At the r²SCAN's bands and phonons, by Fröhlich's formula level, HfSnO4 [Cmmm, #65] shows a Fröhlich parameter max(α_e, α_h) with r²SCAN phonons of 3.2.